Crystal  Space group  Method  Remark  Formation energy [eV per atom]
rhombohedral AlGa5InSb7  R3m, #160  DFT-HSE06  -  -0.2
monoclinic BrCl3Cs2InK  Pm, #6  revTPSS  doubtful: it includes the strain energy of another functional's geometry  -1.6
triclinic S3Se5  P1, #1  rSCAN  doubtful: it includes the strain energy of another functional's geometry  0.0
hexagonal Ba2CuSn2Zn  P-6m2, #187  PET-OMAD-S (machine-learned potential)  -  -0.4
tetragonal NiPd2Ru5  I4/mmm, #139  PET-OMat-S (machine-learned potential)  -  0.2
CuIn3N2S2  P-4m2  DFT-PBEsol  -  -0.2
hexagonal AuCu6Si  P-6m2, #187  DFT-r2SCAN  -  0.0
Ta2AlC  R-3m  DFT-r2SCAN  -  -0.5
tetragonal Ba4O10Zr3  I4/mmm, #139  MACE-MPA-0 (machine-learned potential)  -  -3.3
inverse Heusler CoFe2Si  F-43m, #216  revTPSS  -  -0.5
monoclinic La4Ni3PtSi4  C2, #5  DFT-PBEsol  -  -0.8
monoclinic AuKRbSb  P21/m, #11  BEEF-vdW  -  -0.5
tetragonal NbTa2W5  P-4m2, #115  rev-vdW-DF2  -  -0.1
monoclinic Al6Cu3HfSc2  C2/m, #12  DFT-r2SCAN  -  -0.4
monoclinic Al2As4Ga3Sb  Cm, #8  DFT-r2SCAN  -  -0.5
monoclinic Hf2N2TiV  Pm, #6  DFT-HSE06  doubtful: it includes the strain energy of another functional's geometry  -1.2